Computed values

| Crystal | Symmetry | System | Method | Calculated widest DOS gap near the Fermi level EF [eV] | Calculated E_LUMO − E_HOMO [eV] |
|---|---|---|---|---|---|
| ordered SnS1.5Se0.5 | Cm | neutral sulfur antisite on the selenium site (S_Se) (site 2 of 2), 24 atoms per supercell | LDA | 0.982 | 0.982 |